DFT results

crystal & case & functional & Si-H distance in the transition state (breaking bond) [Å] & magnitude of the transition state's imaginary frequency (rigid slab) [cm-1] & net Bader charge on the adsorbate in the transition state [e] & zero-point correction to the forward barrier [eV] \\
\hline
SiH$_2$I$_2$* ⟶ SiHI$_2$* + H* on a 7.6 nm⁻² Si-precovered, Si-terminated IrSi(011) surface (b < a < c) & supercell area of 1.57 nm² & rev-vdW-DF2 & 1.58 & 130 & -0.17 & -0.06 \\
reaction SiH$_3$CH$_3$* → SiH$_2$CH$_3$* + H* on Si-terminated tetragonal WSi$_2$(112) precovered with 4.0 N(CH$_3$)$_2$ per nm² & supercell area of 1.24 nm² & rev-vdW-DF2 & 1.89 & 75 & -0.36 & -0.04 \\
reaction [CH3][N]1[SiH2]2[N]([CH3])[C]12[CH3]* → [CH3][N]1[SiH]2[N]([CH3])[C]12[CH3]* + H* on Ni/Si-terminated NiSi(010) (axes b < a < c) & - & rev-vdW-DF2 & 2.07 & 401 & -0.72 & -0.03 \\